DFT results

[r²SCAN] MnP-type PtGe (Pnma), (001) surface, ending in Ge over Pt: direction-averaged surface stress (tensile positive) = 3.2 N/m
[r²SCAN+rVV10] Po (Pm-3m), (110) surface, ending in Po over Po: outward relaxation of surface Po atoms relative to the slab center = -0.15 Å
[r²SCAN with HSE06 band edges] cuprite (Cu2O), cadmium substitutional on copper (Cd_Cu): ε(0/+) − Ev = 1.28 eV, Ec − ε(0/+) = 0.75 eV, ε(-/0) − Ev = 1.77 eV, Ec − ε(-/0) = 0.26 eV
[r²SCAN+U] Ba3Mn2O8(10-11) (#166), outermost layer half a layer of Ba, subsurface Ba and O: surface energy γ = 0.7 J/m²